Sn$_{2}$Ru$_{2}$LaCa (space group P4mm), Bi-on-Sn substitution (site 2 of 2), substituted fraction x = 1/8
functional: HSE06
remark: doubtful: it includes the strain energy of another functional's geometry
substitution energy: 0.3 eV

HgF2 (space group Fm-3m), In substituting for Hg, 1 in 16
functional: r2SCAN+D3(BJ)-ATM
substitution energy: -4.1 eV

beta-InSe, C-on-In substitution, substituted fraction x = 1/16
functional: rVV10
substitution energy: 4.8 eV

YSc2N3 (space group Cmcm), P substituting for N (next to 2 Sc and 3 Y), 1 in 18
functional: PBEsol
substitution energy: 2.7 eV

NiRuSi (space group P3m1), Zn-on-Ni substitution (next to 3 Ni, 6 Ru and 5 Si), substituted fraction x = 1/12
functional: r2SCAN+rVV10
remark: doubtful: it includes the strain energy of another functional's geometry
substitution energy: 1.1 eV

Pd$_{4}$Pt$_{6}$Si$_{5}$ (space group C2), Ir-on-Pt substitution (site 5 of 6), substituted fraction x = 1/12
functional: PBEsol
substitution energy: 0.0 eV

CrBaS$_{2}$ (space group P4/nmm), Fe-on-Cr substitution, substituted fraction x = 1/8
functional: SCAN+rVV10
remark: doubtful: it includes the strain energy of another functional's geometry
substitution energy: 0.6 eV

InN, Fe-on-In substitution, substituted fraction x = 1/18
functional: r²SCAN
substitution energy: 0.6 eV